Calculated properties

With SCAN, we obtain for a neutral interstitial copper atom (Cuᵢ) in NiPtF₆ [R-3, #148] (32-atom host supercell) a net spin moment of the cell of 7 μB and a largest spin moment on one atom of 1.729 μB.
With SCAN+rVV10, we obtain for bromine-site tellurium (Te_Br) in ScBi₂S₄Br [C2/m, #12] (sublattice concentration 1/6) a net spin moment of the cell of 1.006 μB and a largest spin moment on one atom of 0.449 μB.
Calculations on vanadium-site hafnium (Hf_V) in Ni₃V₂O₈ [Cmce, #64] (sublattice concentration 1/4) with LDA yield a net spin moment of the cell of 11 μB and a largest spin moment on one atom of 1.439 μB.
With r2SCAN+D3(BJ), we obtain for oxygen-site nitrogen (N_O) in Zn₂BiSbO₆ [R-3, #148] (sublattice concentration 1/18) (remark: doubtful: the moment doesn't fit the electron count, so bands are partly filled on this k-mesh) a net spin moment of the cell of 0.531 μB and a largest spin moment on one atom of 0.163 μB.
Calculations on the neutral bromine vacancy (V_Br) in Tl₂MnCl₂Br₄ [I4/mmm, #139] (36-atom host supercell) with r²SCAN yield a net spin moment of the cell of 13 μB and a largest spin moment on one atom of 3.706 μB.
Calculations on the neutral fluorine vacancy (V_F) (site 4 of 4) in InNH₅OF₄ [P-1, #2] (24-atom host supercell) with GGA-PBEsol yield a net spin moment of the cell of 0.978 μB and a largest spin moment on one atom of 0.233 μB.
Calculations on oxygen-site fluorine (F_O) (5-fold site) in RbLiCrO₄ [P31c, #159] (12.5% F substitution) with r²SCAN yield a net spin moment of the cell of 1 μB and a largest spin moment on one atom of 0.839 μB.
With GAM, we obtain for the neutral oxygen vacancy (V_O) (site 4 of 8) in LiNb₃O₈ [P1, #1] (36-atom host supercell) a net spin moment of the cell of 2 μB and a largest spin moment on one atom of 0.512 μB.
Calculations on the neutral oxygen vacancy (V_O) (site 1 of 3) in LiMnBO₃ [P-6, #174] (36-atom host supercell) with r2SCAN+rVV10 (remark: not the ground state) yield a net spin moment of the cell of 30 μB and a largest spin moment on one atom of 4.283 μB.
Calculations on a neutral Ge vacancy in Rb2ZnGe [Cmcm] (32-atom cell) with r²SCAN (remark: doubtful: the moment doesn't fit the electron count, so bands are partly filled on this k-mesh) yield a net spin moment of the cell of 1.25 μB and a largest spin moment on one atom of 0.044 μB.
With LDA+U, we obtain for tellurium-site iron (Fe_Te) (6-fold site) in Te₄O₉ [R-3, #148] (sublattice concentration 1/8) (remark: doubtful: the moment doesn't fit the electron count, so bands are partly filled on this k-mesh) a net spin moment of the cell of 2.542 μB and a largest spin moment on one atom of 3.032 μB.
Calculations on zinc-site iron (Fe_Zn) (site 3 of 4) in Zn₆SSe₅ [Pmm2, #25] (sublattice concentration 1/24) with LDA yield a net spin moment of the cell of 4 μB and a largest spin moment on one atom of 3.449 μB.
Calculations on sulfur-site arsenic (As_S) (site 1 of 6) in Hf₂S₃Se [P3m1, #156] (4.17% As substitution) with r2SCAN-L (remark: doubtful: the moment doesn't fit the electron count, so bands are partly filled on this k-mesh) yield a net spin moment of the cell of 0.556 μB and a largest spin moment on one atom of 0.119 μB.
With GGA-PBEsol, we obtain for Bi substituting for Ca in CaWO4 [I41/a] (12.5% Bi) a net spin moment of the cell of 1 μB and a largest spin moment on one atom of 0.137 μB.
With r2SCAN+rVV10, we obtain for Na₃Ag₃Mn₃Te₅S [P31m, #157] (intermediate defect pair) (remark: not the ground state) a net spin moment of the cell of 30 μB and a largest spin moment on one atom of 4.484 μB.
With rev-vdW-DF2, we obtain for a neutral iridium-on-germanium antisite (Ir_Ge) in half-Heusler NbIrGe (48-atom host supercell) (remark: doubtful) a net spin moment of the cell of 0.006 μB and a largest spin moment on one atom of 0.000 μB.
Calculations on a neutral Sr-on-Ta antisite in Ba3SrTa2O9 [P63/m] (30-atom cell) with HSE yield a net spin moment of the cell of 3 μB and a largest spin moment on one atom of 0.839 μB.
With rev-vdW-DF2, we obtain for Sb substituting for S in In2S2Te [I41md] (1 in 12) (remark: doubtful) a net spin moment of the cell of 0.329 μB and a largest spin moment on one atom of 0.065 μB.
With r2SCAN+D3(BJ)-ATM, we obtain for copper-site iridium (Ir_Cu) in CuC₂N₃ [Cmcm, #63] (16.7% Ir substitution) a net spin moment of the cell of 2 μB and a largest spin moment on one atom of 0.914 μB.
Calculations on thallium-site lead (Pb_Tl) in Tl₂AlF₅ [Cmcm, #63] (sublattice concentration 1/8) with GGA-PBEsol yield a net spin moment of the cell of 1 μB and a largest spin moment on one atom of 0.166 μB.
With r²SCAN, we obtain for yttrium-site tantalum (Ta_Y) (site 1 of 2) in cubic Y₂O₃ (sublattice concentration 1/16) (remark: doubtful: the moment doesn't fit the electron count, so bands are partly filled on this k-mesh) a net spin moment of the cell of 1.595 μB and a largest spin moment on one atom of 0.538 μB.
With r2SCAN+D3(BJ), we obtain for selenium-site arsenic (As_Se) (next to 4 Zn) in Cd₂Zn₂SSe₃ [P3m1, #156] (sublattice concentration 1/12) (remark: doubtful: the moment doesn't fit the electron count, so bands are partly filled on this k-mesh) a net spin moment of the cell of 0.555 μB and a largest spin moment on one atom of 0.145 μB.
With HLE17, we obtain for oxygen-site chlorine (Cl_O) (site 1 of 5) in ScAlTiO₅ [Cmc2₁, #36] (sublattice concentration 1/30) a net spin moment of the cell of 1 μB and a largest spin moment on one atom of 0.877 μB.
With r²SCAN, we obtain for magnesium-site sodium (Na_Mg) (site 2 of 2) in Mg₃CdO₄ [Pmn2₁, #31] (sublattice concentration 1/12) a net spin moment of the cell of 1 μB and a largest spin moment on one atom of 0.166 μB.
Calculations on Cr substituting for Cu in Cu2NiZnTe4 [I-42m] (1 in 8) with HSE (remark: doubtful: the cells may be in different spin or electronic states, so their differences needn't come from the stated change) yield a net spin moment of the cell of 8.71 μB.
Calculations on titanium-site lithium (Li_Ti) in rutile TiO₂ (sublattice concentration 1/16) with r²SCAN yield a net spin moment of the cell of 1.017 μB and a largest spin moment on one atom of 0.167 μB.
Calculations on Sb substituting for Mg in MgZn2WN4 [I-42m] (1 in 5) with GGA-PBEsol yield a net spin moment of the cell of 1 μB and a largest spin moment on one atom of 0.138 μB.
With MS0, we obtain for vanadium-site tungsten (W_V) in BaHfV₂O₈ [P-3m1, #164] (sublattice concentration 1/6) a net spin moment of the cell of 1 μB and a largest spin moment on one atom of 0.225 μB.
Calculations on germanium-site titanium (Ti_Ge) in GeCu₂O₄ [C2/c, #15] (sublattice concentration 1/4) with r2SCAN+rVV10 yield a net spin moment of the cell of 0.000 μB and a largest spin moment on one atom of 0.689 μB.
With rMS-RPBEl, we obtain for Na substituting for Se in beta-GaSe [P63/mmc] (1 in 16) (remark: doubtful: the moment doesn't fit the electron count, so bands are partly filled on this k-mesh) a net spin moment of the cell of 0.780 μB and a largest spin moment on one atom of 0.079 μB.
Calculations on Sb substituting for S (5-fold site) in BaLaAgS3 [Cmcm] (1 in 18) with optB88-vdW yield a net spin moment of the cell of 1 μB and a largest spin moment on one atom of 0.476 μB.
Calculations on Se substituting for N in CuCNS [P63mc] (1 in 8) with rev-vdW-DF2 yield a net spin moment of the cell of 0.999 μB and a largest spin moment on one atom of 0.283 μB.